Calculations on B5SbAs4 [R3m, #160] with evGW0@PBEsol yield a calculated direct band gap of 2.501 eV. With PET-OMat-S (machine-learned potential), we obtain for Au2CuGe4 [R-3m, #166] a bulk modulus B_0 of 89 GPa. Calculations on GaSF [P3m1, #156] (under 2 GPa) with HSE06+D3 yield a calculated direct band gap of 4.704 eV and an orientationally averaged effective hole mass (harmonic average) of 0.586 m0. Calculations on ScMnSnN [P-6m2, #187] with MACE-MPA-0 (machine-learned potential) yield a lowest zone-centre optic mode frequency (negative when imaginary) of 39.91 cm-1. With SevenNet-l3i5 (machine-learned potential), we obtain for Ti2Nb2MoNi [P4mm, #99] (-3% (110) biaxial strain) a volume of 15.7 Å³ per atom. With Stillinger-Weber (force field), we obtain for Cd5ZnS2Te4 [Cm, #8] a bulk modulus B_0 of 51 GPa. Calculations on C4H8N10O8 [P-1, #2] with LDA (remark: doubtful) yield an electron band mass of 4.52 m0. Calculations on strontium hexafluorozirconate [Fm-3m, #225] with r2SCAN yield a ΔH_f of -4.13 eV per atom. With HSE06, we obtain for Sc2ZrIn [P4/mmm, #123] a volume of 23.2 Å³ per atom. With vdW-DF-cx, we obtain for CuAl3P2Se2 [P-4m2] a bulk modulus B_0 of 76 GPa. With r2SCAN, we obtain for wolframite-type ScTaO4 [P2/c] (+1.2% uniaxial strain along [010]) (remark: doubtful) an electron band mass of 1.54 m0. With r2SCAN, we obtain for ZrTiV3Pt [R3m, #160] a volume of 15.8 Å³ per atom. With PBEsol, we obtain for Sr2HfTiO6 [I4/m, #87] ([001]–[110] shear strain: +1.5%) a strain energy per atom of 0.484 meV per atom and a shearing stress (τ) of 1.120 GPa. Calculations on KFeSe2 [C2/c, #15] (-1.5% (001) biaxial strain) with TASK yield a net magnetization of 0.00 Bohr magnetons per atom. With HSE06, we obtain for HfV2WO10 [P4] (at 7.5 GPa) a calculated E_g of 2.46 eV. Calculations on ScCuAl4Ge2 [R-3m, #166] ([0001]–[11-20] shear strain: +3.6%) with HSE06 yield a calculated E_g of 0.00 eV.